Simulation summary

| crystal | space group | method | calculated energy gap [eV] |
|---|---|---|---|
| cubic Sr2AlNbO6 | Fm-3m | hybrid DFT (HSE06) | 4.52 |